Computed values

- atomic H adsorbed on TiN(111), with a full layer of O in the places of the next N, coverage of 1.08 nm⁻²: RPBE (remark: an idealized termination) shortest bond from adsorbate H to surface O 0.97 Å
- atomic H adsorbed on hydroxylated bixbyite Y2O3(111), with 3.1 bridging OH per nm², coverage of 0.52 nm⁻²: r2SCAN+rVV10 shortest bond from adsorbate H to surface O 0.96 Å
- atomic H adsorbed on bare monoclinic HfO2(-111), coverage 0.76 per nm²: r2SCAN+rVV10 shortest bond from adsorbate H to surface O 0.96 Å
- HCl adsorbed on GaN(10-10) with one OH on each top Ga and one H on each top N, coverage 1.01 per nm², reacted: split into Cl (unbound) and H (on O), 1 Cl-H bond opened: r2SCAN+rVV10 shortest bond from adsorbate H to surface O 1.03 Å, shortest hydrogen bond (O-H···Cl, from the surface's H to the acceptor) 1.84 Å
- H adatom on hydroxylated monoclinic ZrO2(001) with 7.5 bridging OH per nm², coverage of 0.93 nm⁻²: r2SCAN+rVV10 shortest bond from adsorbate H to surface O 0.96 Å
- atomic H adsorbed on chlorinated rutile TiO2(110), with 2.6 terminal Cl and 2.6 bridging Cl per nm², coverage of 0.87 nm⁻²: r2SCAN+rVV10 (remark: a self-trapped state could be lower; the gap nearly closes, so it's sensitive to the cell and method) shortest bond from adsorbate H to surface O 0.98 Å
- atomic H adsorbed on bare hexagonal La2O3(0001), coverage of 0.83 nm⁻²: r2SCAN+rVV10 shortest bond from adsorbate H to surface O 0.97 Å
- adsorbed H atom on the bare (100) surface of MgO, coverage of 0.71 nm⁻²: r2SCAN+rVV10 shortest bond from adsorbate H to surface O 1.00 Å